[ωB97X-D3(BJ)] gas-phase protolysis PtH2(CH3)Cp + H2 → PtH3Cp + CH4: new Pt–H bond length in the first product = 1.55 Å, MBO of the newly formed Pt–H bond in product 1 = 0.88, Pt Hirshfeld charge (first product) = 0.25 e, r_H–C (new bond in product 2) = 1.10 Å, Mayer bond order of the new H-C bond in the second product = 1.00